Simulation summary

Task: estimate the DFT (PBEsol) result for V4FeCo5Al2 [I4/mmm].
Answer: enthalpy of mixing ΔH_mix from the P4/mmm end members V2Fe3Al and V2Co3Al -1.792 meV per atom, VRH Poisson's ratio 0.321, aggregate compressional wave velocity V_P 6.679 km s⁻¹, polycrystalline transverse sound velocity 3.430 km s⁻¹ and Debye temperature from elastic constants 506.3 K